{"formula": "PrCuGa2", "sg": "Cmcm, #63", "xc": "r2SCAN", "average volume per atom [A^3/atom]": 19.7}
{"formula": "SrPd2Ag3 (21-30) surface", "sg": "P6/mmm, #191", "xc": "r2SCAN", "work function φ [eV]": 3.57}
{"formula": "KCu3Sb2 (20-5) surface", "sg": "C2/m, #12", "xc": "r2SCAN", "work function φ [eV]": 3.01}
{"formula": "La2IrGa", "sg": "Amm2, #38", "xc": "r2SCAN+rVV10", "ΔE_f [eV/atom]": -0.69}
{"formula": "Ag2CdS2", "sg": "P21/c, #14", "xc": "r2SCAN+rVV10", "ΔE_f [eV/atom]": -0.29}
{"formula": "Zr2Al4C5", "sg": "R-3m, #166", "xc": "r2SCAN", "crystallographic density D_x [g/cc]": 4.40, "cohesion energy [eV/atom]": 6.31, "electronic density of states at the Fermi level N(E_F) [per eV per atom]": 0.173}
{"formula": "Pd2PtCd", "sg": "Cmmm, #65", "xc": "r2SCAN", "crystallographic density D_x [g/cc]": 13.63, "formation energy with respect to competing phases [meV/atom]": 6, "cohesion energy [eV/atom]": 4.02, "electronic density of states at the Fermi level N(E_F) [per eV per atom]": 0.60}
{"formula": "ordered KMg0.5Zn0.5F3", "sg": "Fm-3m, #225", "xc": "HSE06", "calculated VBM–CBM gap [eV]": 8.35}
{"formula": "B2 IrAl", "sg": "Pm-3m", "xc": "PBEsol", "bulk modulus K [GPa]": 248}
{"formula": "Ru3PdAl4", "sg": "Pmmm", "xc": "r2SCAN", "bulk modulus K [GPa]": 209}
{"formula": "K4CaF6", "sg": "R-3c, #167", "xc": "r2SCAN", "average volume per atom [A^3/atom]": 17.9}
{"formula": "Pb8CrTi7O24", "sg": "Pm-3m", "xc": "HSE06", "magnetic moment per atom [μB per atom]": 0.00}